Computed values

Task: estimate the LDA on r2SCAN+rVV10 geometries result for an unsupported (101) nanosheet comprising 8 cationic layers of orthorhombic Pbcn-ZrO2 (top and bottom surfaces each with 3 H2O added per 41 Å², Miller indices of the 5.0 × 5.6 × 5.2 Å cell) (remark: the same calculation in r2SCAN+rVV10 missed its lab check; the Pbcn crystal isn't quite a minimum).
Answer: surface energy γ (mean of both faces, relative to the crystal and free H2O at 0 K) -0.49 J/m2